DFT results

Compound  Space group  Case  Theory  Remark  Result
dimerized (100) surface of Si0.5Ge0.5 with (2×1) periodicity and one hydrogen atom adsorbed on each dimer atom  -  reacted ClF3 (split into Cl (on Si) and 3 × F (on Si)), surface concentration Γ = 0.82 nm⁻²  r2SCAN on r2SCAN+rVV10 geometries  one random arrangement of the alloy; other products may be lower  shift of the vacuum level by the adsorbate (relative to the adsorbate-free surface) 0.38 eV
monoclinic hafnium(IV) oxide  P2_1/c  lithium at the hafnium position, spin magnetic moments of 1 and 0 μB in charge states 0 and -1, respectively  DD-r2SCAN  the host also self-traps holes; such values missed their lab check  vertical emission energy if radiative (hole capture at charge -1) 0.43 eV; vertical photoionization energy (hole release from charge 0) 3.58 eV
NiSi  Pnma  MnP-type structure, axes b < a < c, in shear on (010) along [100], other stresses relaxed  DFT (r2SCAN)  -  distance between the Ni-Si neighbours that the load stretches most (at 15.2% shear strain) 2.685 Å; distance between the Ni-Si neighbours that the load stretches most (at 16.4% shear strain) 2.723 Å; distance between the Ni-Si neighbours that the load stretches most (at 17.5% shear strain) 2.760 Å; distance between the Ni-Si neighbours that the load stretches most (at 18.4% shear strain) 2.790 Å; distance between the Ni-Si neighbours that the load stretches most (at 19.2% shear strain) 2.961 Å; distance between the Ni-Si neighbours that the load stretches most (at 21% shear strain) 3.026 Å
amorphous oxide of Ga and Zn in the atomic ratio 1:1  -  O atom (bonded to 1 Ga and 2 Zn at 1.86 to 1.98 Å), quenched, defect-free, sample ID 2  LAK on r2SCAN geometries  such values missed their lab check; a learned potential made the glass  quadrupole coupling C_Q of ¹⁷O 5.05 MHz
TiCl3 + SiCl4 abstraction channel of the gas-phase TiCl4 + SiCl3 reaction  -  -  transition-state theory with Eckart tunneling on r2SCAN-D4//ωB97X-D3(BJ)  not checked against measurements; overstated, as the saddle lies below the reactants  log10 of the rate constant in cm³ molecule⁻¹ s⁻¹ (100 °C, high-pressure limit) -15.7; log10 of the rate constant in cm³ molecule⁻¹ s⁻¹ (200 °C, high-pressure limit) -15.6; log10 of the rate constant in cm³ molecule⁻¹ s⁻¹ (300 °C, high-pressure limit) -15.5; log10 of the rate constant in cm³ molecule⁻¹ s⁻¹ (400 °C, high-pressure limit) -15.4
I2 stacking fault on (0001) in a random wurtzite Ga0.833Al0.167N alloy  -  local composition same as the bulk alloy (unsegregated)  PBEsol on r2SCAN geometries  the same calculation in r2SCAN missed its lab check  fault energy 53.7 mJ/m²
orthorhombic Si2ON2 (disilicon dinitride oxide)  Cmc2_1  iron at the silicon position  DD-RSH-CAM  less sure for a partly filled d or f shell; the host's gap may be too wide; this method missed its lab check  transition level above valence band (+1/0) 1.22 eV; transition level below conduction band (+1/0) 6.88 eV; transition level above valence band (0/-1) 1.85 eV; transition level below conduction band (0/-1) 6.26 eV; transition level above valence band (-1/-2) 6.05 eV; transition level below conduction band (-1/-2) 2.05 eV
clean (110)-oriented RuAl surface  -  F atom (in F5Mo; bonded to Mo, and to Ru of the surface) of reacted MoF6 (split into F5Mo (on Al and Ru) and F (on Al and Ru)), surface concentration Γ = 1.00 nm⁻²  r2SCAN ΔSCF on r2SCAN+rVV10 geometries  its lab check passed, but had no case like this; other products may be lower  core-level F 1s binding energy (from the Fermi level, calibrated to one measured line) 684.31 eV